Calculated properties

We ran RPBE//rev-vdW-DF2 on the reaction Ru(cymene)(chd)* → Ru(cyclo[C(CH(CH2)(CH3))CHCHC(CH3)CHCH])(chd)* + H* on Ru(10-15) precovered with 5.9 CO per nm² (1.69 nm² cell, chd: 1,3-cyclohexadiene, cymene: p-cymene) (remark: an adsorbate's ring lies on the surface, and has nearly left its metal; the reactant is unbound in this method, so this means little) and found that its activation barrier from the adsorbed reactant is 1.15 eV.
When the reaction Si2H6* → 2 SiH3* on Ni-terminated δ-Ni2Si(100) (axes b < a < c) precovered with 13.4 Si per nm² (surface cell area 1.05 nm²) is calculated with optB88-vdW//rev-vdW-DF2 (remark: the same calculation in rev-vdW-DF2 missed its lab check on clean surfaces' barriers), the activation barrier from the adsorbed reactant is 1.31 eV and the energy of the transition state relative to the gas-phase reactant is 0.78 eV.
When the reaction Ni(CH2CHCH2)(Cp)* → Ni(cyclo[CCHCHCHCH])(CH2CHCH2)* + H* on Al/Ni-terminated NiAl(110) precovered with 22.4 Ni per nm² (surface cell area 0.94 nm²) is calculated with r2SCAN+rVV10//rev-vdW-DF2 (remark: the same calculation in rev-vdW-DF2 missed its lab check on clean surfaces' barriers; the surface itself rearranges; may include the slab's own magnetism; the program warned about an electronic state; an adsorbate's ring lies on the surface, and has nearly left its metal; an adsorbed state may be short-lived; the barrier may be too high, as the path starts above the reactants' lowest state; only an estimate, as no saddle converged), the activation barrier from the adsorbed reactant is 0.77 eV.
When the reaction CH3CHCHC(CH3)O* → CH3CCHC(CH3)O* + H* on Al/Cu-terminated θ-CuAl2(101) is calculated with rev-vdW-DF2 (remark: this method missed its lab check), the activation barrier from the adsorbed reactant is 1.10 eV and the energy of the transition state relative to the gas-phase reactant is -0.69 eV.
We ran RPBE//rev-vdW-DF2 on the Si2Cl6* → 2 SiCl3* reaction on the mixed cobalt/silicon-terminated CoSi(100) carrying 3.4 PF3 nm⁻² (surface cell area 1.17 nm²) (remark: the barrier may be far too high, as the path may not begin at the reactant's lowest pose; further bonds break past the saddle; the reactant is unbound in this method, so this means little) and found that its activation barrier from the adsorbed reactant is 2.59 eV.
When the reaction Al(CH3CH(CH2)CH3)2(iPr-amd)* → Al(CH3CH(CH2)CH3)2* + iPr-amd* on Al-terminated Ni2Al3(10-11) (iPr-amd: N,N'-diisopropylacetamidinate) is calculated with RPBE//rev-vdW-DF2 (remark: the barrier may be far too high, as the path may not begin at the reactant's lowest pose; the reactant is unbound in this method, so this means little), the activation barrier from the adsorbed reactant is 0.23 eV.
When the reaction Ni(iPr-amd)2* → Ni(CH3CH(CH3)NC(CH2)NCH(CH3)CH3)(iPr-amd)* + H* on Ni/Si-terminated NiSi(111) precovered with 3.9 I per nm² (1.54 nm² cell, iPr-amd: N,N'-diisopropylacetamidinate) is calculated with optB88-vdW//rev-vdW-DF2 (remark: the same calculation in rev-vdW-DF2 missed its lab check on clean surfaces' barriers; the barrier may be too high, as the path starts above the reactants' lowest state), the activation barrier from the adsorbed reactant is 1.81 eV and the energy of the transition state relative to the gas-phase reactant is 0.01 eV.
When WO2Cl(ads) → WO2(ads) + Cl(ads) on WSi2(112) (tetragonal, Si termination, O precoverage 12.9 nm⁻²) (surface cell area 1.24 nm²) is calculated with optB88-vdW//rev-vdW-DF2 (remark: the same calculation in rev-vdW-DF2 missed its lab check on clean surfaces' barriers; the surface itself rearranges; the layer rearranges into a higher form than its reference, and a lower one may exist; the saddle has no imaginary mode on a rigid slab; may include a further rebuilding of the surface), the activation barrier from the adsorbed reactant is 0.30 eV and the reverse activation barrier from the separately adsorbed products is 0.04 eV.
We ran RPBE//rev-vdW-DF2 on the bond-breaking step that turns adsorbed Al(C2H5)F into adsorbed Al(C2H5) plus fluorine adatom on Al/Ru-terminated RuAl(110) (remark: the top lies below the separated reactants or products) and found that its activation barrier from the adsorbed reactant is 0.38 eV.
We ran optB88-vdW//rev-vdW-DF2 on the reaction Ni(CH2CHCH2)(Cp)* → Ni(Cp)* + CH2CHCH2* on Si-terminated NiSi2(111) precovered with 5.2 H per nm² (surface cell area 1.15 nm²) (remark: the same calculation in rev-vdW-DF2 missed its lab check on clean surfaces' barriers; the layer rearranges into a higher form than its reference, and a lower one may exist; DFT didn't follow the whole path) and found that its activation barrier from the adsorbed reactant is 0.48 eV, its energy of the transition state relative to the gas-phase reactant is -1.18 eV and its energy of the transition state less that on the clean surface, both relative to the gas is 0.41 eV.
When the elementary step HI_ad → H_ad + I_ad on the Mo(110) surface in the presence of 2.7 coadsorbed CH2CHCH2 per nm² (surface cell area 1.12 nm²) is calculated with optB88-vdW//rev-vdW-DF2 (remark: the same calculation in rev-vdW-DF2 missed its lab check on clean surfaces' barriers), the activation barrier from the adsorbed reactant is 0.30 eV and the reverse activation barrier from the separately adsorbed products is 2.77 eV.
We ran optB88-vdW//rev-vdW-DF2 on the reaction Al(CH3)Cl2* → Al(CH3)Cl* + Cl* on Al-terminated D023-ZrAl3(110) (remark: the same calculation in rev-vdW-DF2 missed its lab check) and found that its activation barrier from the adsorbed reactant is 0.14 eV and its energy of the transition state relative to the gas-phase reactant is -1.78 eV.
When the reaction Co(acac)3* → Co(CH3C(O)CHC(CH2)O)(acac)2* + H* on Si-terminated CoSi2(111) precovered with 6.1 H per nm² (1.49 nm² cell, acac: acetylacetonate) is calculated with r2SCAN+rVV10//rev-vdW-DF2 (remark: the same calculation in rev-vdW-DF2 missed its lab check on clean surfaces' barriers), the activation barrier from the adsorbed reactant is 0.95 eV.
When the reaction Ir(CH2CHCHCH2)(Cp)* → Ir(CH2CHCHCH2)* + (Cp)* on Ir(211) precovered with 7.7 CO per nm² (surface cell area 1.82 nm²) is calculated with r2SCAN+rVV10//rev-vdW-DF2 (remark: the same calculation in rev-vdW-DF2 missed its lab check on clean surfaces' barriers; the barrier may be too high, as the path starts above the reactants' lowest state; DFT didn't follow the whole path), the activation barrier from the adsorbed reactant is 2.06 eV and the energy of the transition state relative to the gas-phase reactant is -1.39 eV.
We ran RPBE//rev-vdW-DF2 on the AlH(CH3)2Cl* → Al(CH3)2Cl* + H* step on a η2-CuAl(001) slab with Al/Cu termination, Miller indices referred to axes b < c < a and found that its activation barrier from the adsorbed reactant is 0.64 eV.
We ran optB88-vdW//rev-vdW-DF2 on the reaction Ti(CH2)(CH3)Cp2* → Ti(CH3)Cp2* + CH2* on N/Ti-terminated TiN(100) (remark: the same calculation in rev-vdW-DF2 missed its lab check; the barrier may be too low, as DFT didn't follow the whole path) and found that its activation barrier from the adsorbed reactant is 1.29 eV.